## Al<sub>2</sub>AuCuO<sub>4</sub> (space group P-6m2, #187), lattice parameters set to AuCuGa<sub>2</sub>O<sub>4</sub> values
SCAN0 results
calculated VBM–CBM gap: 3.11 eV

## Mg<sub>2</sub>OS (space group I-42d, #122)
MACE-MPA-0 (machine-learned potential) results
enthalpy of formation: -1.99 eV/atom

## AlNTiV (space group P-6m2, #187)
r2SCAN results
average DOS within approximately ±0.2 eV of the Fermi level: 0.622 states/eV per atom

## LiRhSbY (space group F-43m, #216)
PET-OMAD-S (machine-learned potential) results
bulk modulus B<sub>0</sub>: 100 GPa